Computed values

With r2SCAN meta-GGA, we obtain for Cu2MnSnTe4 [I-42m, tetragonal] a theoretical bandgap energy of 0.1 eV.
With r2SCAN+U, we obtain for Fe2B3O7(OH) [Fmm2] a mass density of 4.17 g/cm^3.
With r2SCAN meta-GGA, we obtain for EuGaSi [P6_3/mmc, hexagonal] a volume per atom of 22 Å³ per atom.
Calculations on NaAgSnSe2 [Pmn2_1, orthorhombic] with HSEsol yield a formation energy from the elements of -0.6 eV atom⁻¹.
With DFT (PBE), we obtain for TiTa2O6 [P4_2/mnm, tetragonal] a volume per atom of 12 Å³ per atom.
With r2SCAN meta-GGA, we obtain for Cs2MnV2O6Br2 [Cmm2, orthorhombic] a total magnetic moment per atom of 0.0 μB/atom.
With r2SCAN meta-GGA, we obtain for CuBeScTe3 [R3m] a formation energy from the elements of -0.7 eV atom⁻¹.
Calculations on barium monoferrite (BaFe2S4) [I4/m] with r2SCAN meta-GGA yield a bulk modulus B of 31 GPa.
Calculations on CuAuS4 [P2_1/m, monoclinic] with HSE06 hybrid DFT yield a theoretical minimum vertical gap between the valence and conduction bands of 1.18 eV.
With r2SCAN+U, we obtain for Co2O3 (dicobalt trioxide) [C2/m, monoclinic] a mass density of 5.66 g/cm^3 and an E_hull (compound itself excluded from the hull) of 115 meV atom⁻¹. Experiment gives Co2O3 (phase not stated) a density of 5.18 g/cm³ (288 to 298 K).
Calculations on Y6NiCl10 [P-1] with HSE06 hybrid DFT yield a theoretical bandgap energy of 0.8 eV.
With G₀W₀@r2SCAN, we obtain for LuHf2TaO8 [Cmc21] (start: r²SCAN) a minimum direct G0W0 band gap (r2SCAN starting point) of 6.18 eV and a lowest direct bandgap relative to the fundamental bandgap (one-shot GW from r2SCAN) of 0.12 eV.